formula, space group, case, theory, result
IGZO, R3m, "Fe at the In position (Fe_In), modeled as ordered, net defect charge +2 e, N↑ − N↓ = 3", r²SCAN, d_Fe–O (3 nearest O) 1.90 Å; Fe–O stretching force constant for the 3 nearest O neighbors 4.2 eV/Å²; Fe–O distance (4th to 6th nearest O atoms) 1.95 Å; k_stretch(Fe–O) for the 4th–6th nearest O 2.6 eV/Å²
monoclinic HfO2, P21/c, "Fe on Hf's site, charge -1, 5 unpaired electrons", HSE06, interatomic distance r(Fe–O) to the 4th closest O atom 2.15 Å; bond-stretching force constant k between Fe and its 4th closest O atom -0.6 eV/Å²; interatomic distance r(Fe–O) to the 5th closest O atom 2.19 Å; bond-stretching force constant k between Fe and its 5th closest O atom -0.9 eV/Å²; interatomic distance r(Fe–O) to the 6th closest O atom 2.28 Å; bond-stretching force constant k between Fe and its 6th closest O atom -2.4 eV/Å²
bixbyite diindium trioxide, Ia-3, "interstitial Fe (Feᵢ), q = +3, 5 unpaired spins", GGA-PBEsol, d_Fe–O (3 nearest O) 1.94 Å; Fe–O distance (4th to 6th nearest O atoms) 2.35 Å; d(Fe–In) to the closest In atom 2.63 Å
alpha-Ga2O3, R-3c, "interstitial Fe, charge +2, 4 unpaired electrons", GGA-PBEsol, d_Fe–O (6 nearest O) 2.06 Å; Fe–O stretching force constant for the 6 nearest O neighbors 4.8 eV/Å²; d_Fe–Ga (2 nearest Ga) 2.32 Å; Fe–Ga stretching force constant for the 2 nearest Ga neighbors 8.8 eV/Å²